First-principles data

Formula & Case & Functional & Reacting Hf-O distance at the transition state [Å] & Reacting Hf-N distance at the transition state [Å] & Reacting N-W distance at the transition state [Å] \\
\hline
clean W(110) surface & reaction [C3H5O]* + Hf(NMe2)4 → NMe2* + [C3H5O]Hf(NMe2)3 (Hf(NMe2)4 = tetrakis(dimethylamido)hafnium) at a full inhibitor layer of acetone (bound by acetone → C3H5O* + ½ H2; 4.7 per nm²), 1.48 nm² periodic slab model & r2SCAN+rVV10 & 2.04 & 2.53 & 3.12 \\